{"formula": "Cs4K2(O2)3", "sg": "Immm", "xc": "HSE06", "computed E_g [eV]": 3.38}
{"formula": "RbTiF5", "sg": "No. 167", "xc": "r2SCAN+U", "cell volume per atom [Å³/atom]": 16.6}
{"formula": "K2HfBr6", "sg": "No. 87", "xc": "r2SCAN+rVV10", "ρ [g/cm3]": 4.29, "ΔE vs. competing phases [meV atom⁻¹]": 6, "cohesive energy E_c [eV/atom]": 3.76}
{"formula": "KYCo2O5", "sg": "No. 123", "xc": "r2SCAN linear response, Monte Carlo", "Néel point calculated by the linear-response method [K]": 900}